DFT results

Compound, Symmetry, System, Functional, Remark, Result, expt.
α-silicon nitride, P31c, "phosphorus on the silicon site, Wyckoff position 6c, coordinated by 4 N at an average distance of 1.73 Å", HSE, the host's gap may be too narrow; this method missed its lab check, (+/−) defect level above the top of the valence band 4.25 eV; (+/−) defect level below the bottom of the conduction band 1.88 eV, -
monoclinic HfO2, P21/c, "Se on O's site, on the O site with 3 Hf neighbours at a mean 2.08 Å, net spin 0 μB at charge +6 and 1 μB at charge +5, in a metastable form at charge +5", HISS, it has rearranged away from the named sites; one charge is never the lowest (negative U); an unsure charge correction; this method missed its lab check, (6+/5+) defect level above the top of the valence band 2.48 eV; (6+/5+) defect level below the bottom of the conduction band 4.10 eV, -
wurtzite BeO, P63mc, "interstitial H, in its lowest form at each charge", HSE, not checked against measurements, "(+/−) defect level above the top of the valence band 5.51 eV; shift per unit pressure of the (+1/-1) defect level measured from the valence band edge, ET − EV 6 meV/GPa; pressure coefficient of the energy separation from the (+1/-1) level up to the CBM 44 meV/GPa", -
free-standing puckered monolayer SnSe with two neighboring selenium vacancies in the same atomic plane, -, -, r2SCAN+rVV10 with spin–orbit coupling, one charge is never the lowest in HSE06 (negative U); such values missed their lab check, (0/−) defect level above the top of the valence band 0.98 eV; (0/−) defect level below the bottom of the conduction band 0.32 eV; charge-state transition energy E(0/-1) on the absolute vacuum scale -3.66 eV, -
an extra Cd atom in amorphous SiO2, -, mean over cells' lowest sites, r²SCAN, not checked against measurements; a learned potential made the glass, (2+/+) defect level above the top of the valence band 1.89 eV; (+/0) defect level above the top of the valence band 2.46 eV, -
HZO (HfZrO₄), Pc, "complex of aluminum on the hafnium site and the hydrogen interstitial, ordered alloy, ground-state structure in each charge state", DD-r2SCAN, not checked against measurements, "(0/2−) defect level above the top of the valence band 4.79 eV; shift per unit pressure of the (0/-2) defect level measured from the valence band edge, ET − EV 8 meV/GPa; pressure coefficient of the energy separation from the (0/-2) level up to the CBM 6 meV/GPa", -
diamond cubic silicon, Fd3̄m, "manganese on a lattice site, ground-state structure at each charge state q", r²SCAN, -, "(0/−) defect level above the top of the valence band 0.52 eV; shift per unit pressure of the (0/-1) defect level measured from the valence band edge, ET − EV 4 meV/GPa; pressure coefficient of the energy separation from the (0/-1) level up to the CBM -22 meV/GPa", "Si (Fd-3m): defect level below the conduction band 0.43 eV (for Mn, acceptor, substitutional Mn)"
free-standing 2H-MoSe₂ monolayer with In at the Mo site, -, -, dielectric-dependent range-separated hybrid r2SCAN, such values missed their lab check, (−/2−) defect level above the top of the valence band 2.24 eV; (−/2−) defect level below the bottom of the conduction band 0.19 eV; charge-state transition energy E(-1/-2) on the absolute vacuum scale -3.74 eV, -